Calculated properties

RPBE//rev-vdW-DF2 gives the reaction Ir(MeCp)(cod)* → Ir(cyclo[CCH2CH2CHCHCH2CH2CH])(MeCp)* + H* on Ir(111) precovered with 5.0 O per nm² (1.61 nm² cell, cod: 1,5-cyclooctadiene) (remark: the clean surface's cell may differ in width; the clean surface's value is doubtful) an energy of the transition state less that on the clean surface, both relative to the gas of -0.44 eV.
optB88-vdW//rev-vdW-DF2 gives the reaction Si2H6* → SiH3SiH2* + H* on Co/Si-terminated CoSi(100) precovered with 1.9 (EtCp) per nm² (1.56 nm² cell) (remark: the same calculation in rev-vdW-DF2 missed its lab check on clean surfaces' barriers; the clean surface's value is doubtful; the clean surface's cell may differ in width) an energy of the transition state less that on the clean surface, both relative to the gas of -0.10 eV.
RPBE//rev-vdW-DF2 gives the transfer of one hydrogen atom from CH3CH2OH* to the surface, leaving CH2CH2OH*, on Ru(0001) initially covered with 1.9 Cp rings/nm² (1.59 nm² cell) (remark: the clean surface's cell may differ in width) an energy of the transition state less that on the clean surface, both relative to the gas of 0.51 eV.
RPBE//rev-vdW-DF2 predicts that the reaction Rh(acac)(cod)* → Rh(acac)* + cod* on Rh(211) precovered with 4.5 Si per nm² (1.78 nm² cell, acac: acetylacetonate, cod: 1,5-cyclooctadiene) (remark: the clean surface was searched harder than the layer; DFT didn't follow the whole path; it binds differently on the clean surface) has an energy of the transition state less that on the clean surface, both relative to the gas of 0.97 eV.
optB88-vdW//rev-vdW-DF2 gives the reaction HCl* → Cl* + H* on Ni-terminated δ-Ni2Si(100) (axes b < a < c) precovered with 3.8 SiCl per nm² (1.05 nm² cell) (remark: the same calculation in rev-vdW-DF2 missed its lab check on clean surfaces' barriers; the clean surface's value is doubtful) an energy of the transition state less that on the clean surface, both relative to the gas of -0.19 eV.
r²SCAN+rVV10//rev-vdW-DF2 predicts that the reaction AlCl3* → AlCl2* + Cl* on Al-terminated Al3Ta(110) precovered with 15.1 F per nm² (1.4 nm² cell) (remark: the same calculation in rev-vdW-DF2 missed its lab check on clean surfaces' barriers; the surface itself rearranges; counts from the reactant's rearranged layer; the search may have missed a lower arrangement of the layer; may include a further rebuilding of the surface; it binds differently on the clean surface) has an energy of the transition state less that on the clean surface, both relative to the gas of 0.38 eV.
r²SCAN+rVV10//rev-vdW-DF2 predicts that the surface reaction IrF6* → IrF5* + F* over IrSi(011), Si-terminated, axes b < a < c, with a preadsorbed Ir density of 19.1 per nm² (1.57 nm² cell) (remark: the same calculation in rev-vdW-DF2 missed its lab check on clean surfaces' barriers; the surface itself rearranges; it binds differently on the clean surface; the clean surface's value is doubtful) has an energy of the transition state less that on the clean surface, both relative to the gas of 1.96 eV.
optB88-vdW//rev-vdW-DF2 predicts that the reaction MoF5* → MoF4* + F* on Si-terminated Mo3Si(110) precovered with 14.8 F per nm² (1.35 nm² cell) (remark: the same calculation in rev-vdW-DF2 missed its lab check on clean surfaces' barriers; the layer has a lower arrangement that the search missed; the surface itself rearranges; the layer rearranges into a higher form than its reference, and a lower one may exist; may include a further rebuilding of the surface; only an estimate, as no saddle converged; it binds differently on the clean surface) has an energy of the transition state less that on the clean surface, both relative to the gas of 3.44 eV.
RPBE//rev-vdW-DF2 predicts that the reaction of 1,3-cyclohexadiene (chd*) to cyclo[CH2CHCHCHCHCH]* + H* on O-covered Mo(110) with 10.7 O per nm² (1.12 nm² cell, chd: 1,3-cyclohexadiene) (remark: the layer has a lower arrangement that the search missed; the layer rearranges into a higher form than its reference, and a lower one may exist) has an energy of the transition state less that on the clean surface, both relative to the gas of 1.01 eV.
rev-vdW-DF2 predicts that the splitting of surface-bound SiH3N(CH3)2 into surface-bound SiH2N(CH3)2 and one hydrogen adatom on the Si termination of C54-TiSi2(111) precovered with N(CH3)2 at an areal density of 3.7 nm⁻² (1.36 nm² cell) (remark: this method missed its lab check on clean surfaces' barriers; the layer rearranges into a higher form than its reference, and a lower one may exist; it binds differently on the clean surface) has an energy of the transition state less that on the clean surface, both relative to the gas of 1.11 eV.
r²SCAN+rVV10//rev-vdW-DF2 predicts that bond scission in SiH3CH3* to give CH3* and SiH3* on Si-terminated NbSi2(10-12) with a pre-existing I adlayer of 5.2 atoms per nm² (1.53 nm² cell) (remark: the same calculation in rev-vdW-DF2 missed its lab check on clean surfaces' barriers; the surface itself rearranges; the layer rearranges into a higher form than its reference, and a lower one may exist; a lower path, on which other bonds change too, may exist; the clean surface was searched harder than the layer; it binds differently on the clean surface) has an energy of the transition state less that on the clean surface, both relative to the gas of 1.15 eV.
optB88-vdW//rev-vdW-DF2 predicts that the reaction SiHCl3* → SiHCl2* + Cl* on Si-terminated PtSi(011) (axes b < a < c) precovered with 3.8 PF3 per nm² (1.58 nm² cell) (remark: the same calculation in rev-vdW-DF2 missed its lab check on clean surfaces' barriers; the layer has a lower arrangement that the search missed; the barrier may be too high, as the path starts above the reactants' lowest state; the layer rearranges into a higher form than its reference, and a lower one may exist; the saddle is mainly another motion than the bond's breaking; the clean surface's value is doubtful) has an energy of the transition state less that on the clean surface, both relative to the gas of 0.16 eV.